## orthorhombic HfZrN2 (Pmmn), (001) facet, 16.3 Å film
MACE-MPA-0 (machine-learned potential) results
surface energy: 2.0 J/m^2

## tetragonal Y2NiAl4Si2 (I4/mmm), (101) facet, 8.0 Å film
vdW-DF2 results
remark: doubtful: it includes the strain energy of another functional's geometry
surface energy: 1.0 J/m^2

## hexagonal HfPtAl (P-62m), (10-10) facet, 18.4 Å film
r2SCAN+SOC results
surface energy: 2.3 J/m^2

## trigonal CoPt (P-3m1), (10-10) facet, 9.2 Å film
BEEF-vdW results
remark: doubtful: it includes the strain energy of another functional's geometry
surface energy: 1.7 J/m^2

## cubic ZrAgZn2 (Fm-3m), (110) facet, 6.8 Å film
HSE06 results
remark: doubtful: it includes the strain energy of another functional's geometry
surface energy: 1.4 J/m^2

## orthorhombic Sr2Ga3 (Fdd2), (100) facet, 15.6 Å film
HSE06 results
remark: doubtful: it includes the strain energy of another functional's geometry
surface energy: 0.7 J/m^2

## orthorhombic Ba2SrAg (Pnma), (010) facet, 5.5 Å film
MACE-MPA-0 (machine-learned potential) results
surface energy: 0.2 J/m^2

## beta-Nb2C (P-31m), (10-10) facet, 15.6 Å film
r2SCAN+SOC results
remark: doubtful: it includes the strain energy of another functional's geometry
surface energy: 3.1 J/m^2

## chalcopyrite CuGaSe2 (I-42d), (110) surface, 4.0 Å film
PBEsol results
surface energy: 0.4 J/m^2

## HfNiGe (P63mc), (10-10) surface, 10.5 Å film
r2SCAN results
surface energy: 2.4 J/m^2

## tetragonal FeCo2Ni2 (I4mm), (110) facet, 7.0 Å film
EAM (force field) results
surface energy: 1.9 J/m^2

## Ta6WMo5 (Immm), (001) surface, 13.5 Å film
PBEsol results
surface energy: 3.0 J/m^2

## monoclinic FeCo2 (C2/m), (001) facet, 11.9 Å film
SOGGA results
remark: doubtful: it includes the strain energy of another functional's geometry
surface energy: 3.2 J/m^2

## tetragonal RbIF (I4/mmm), (001) facet, 10.3 Å film
PBEsol results
surface energy: 1.0 J/m^2

## tetragonal Sc4Ni5Zn (P4/mmm), (110) facet, 8.8 Å film
PBEsol results
surface energy: 1.4 J/m^2

## Mo8Ru (I4/mmm), (110) surface, 6.6 Å film
HISS results
remark: doubtful: it includes the strain energy of another functional's geometry
surface energy: 3.7 J/m^2

## β-BiFeO3, (001) facet, 8.1 Å film
HSE06 results
remark: not the ground state; doubtful: it includes the strain energy of another functional's geometry
surface energy: 0.8 J/m^2

## orthorhombic Cd4HgS3Se2 (Imm2), (010) facet, 10.5 Å film
PET-MAD-S 1.6 (machine-learned potential) results
surface energy: 0.4 J/m^2

## monoclinic PtNi2Ag3O6 (C2/m), (010) facet, 13.5 Å film
PBEsol results
surface energy: 0.9 J/m^2

## orthorhombic Sc2Cu2Sn (Cmmm), (110) facet, 11.8 Å film
HISS results
remark: doubtful: it includes the strain energy of another functional's geometry
surface energy: 1.5 J/m^2

## Zr3Fe2Ir (P4/mmm), (110) surface, 9.0 Å film
LDA results
remark: doubtful: it includes the strain energy of another functional's geometry
surface energy: 2.4 J/m^2

## Pt4AgZn5 (P4/mmm), (110) surface, 8.0 Å film
HSE06 results
remark: doubtful: it includes the strain energy of another functional's geometry
surface energy: 1.5 J/m^2

## monoclinic Ga7Al3 (C2/m), (110) facet, 7.7 Å film
PET-OMAD-S (machine-learned potential) results
surface energy: 0.6 J/m^2

## alpha-OsP4, (010) facet, 4.7 Å film
r2SCAN+SOC results
remark: doubtful: it includes the strain energy of another functional's geometry
surface energy: 1.6 J/m^2

## tetragonal TiNb2CN2 (I4/mmm), (110) facet, 6.5 Å film
r2SCAN+SOC results
remark: doubtful: it includes the strain energy of another functional's geometry
surface energy: 1.6 J/m^2

## monoclinic Co5Pt2 (C2/m), (001) facet, 11.4 Å film
HSE06 results
remark: doubtful: it includes the strain energy of another functional's geometry
surface energy: 1.5 J/m^2

## hexagonal Mg3La3Pt2Pd (P-62m), (10-10) facet, 13.2 Å film
PET-MAD-S 1.6 (machine-learned potential) results
surface energy: 1.0 J/m^2

## rhombohedral Au2Sn3 (R-3c), (11-20) facet, 10.9 Å film
r2SCAN results
surface energy: 0.7 J/m^2

## V2FeGa (Ama2), (110) surface, 3.7 Å film
PET-OMat-S (machine-learned potential) results
surface energy: 2.0 J/m^2

## monoclinic SrCuInSe3 (P21/m), (010) facet, 10.1 Å film
PBEsol results
surface energy: 0.5 J/m^2

## tetragonal CaRhSi (P4/nmm), (101) facet, 14.0 Å film
LDA results
remark: doubtful: it includes the strain energy of another functional's geometry
surface energy: 1.4 J/m^2

## RbHgSbSe3 (P21/c), (001) surface, 4.2 Å film
r2SCAN results
surface energy: 0.2 J/m^2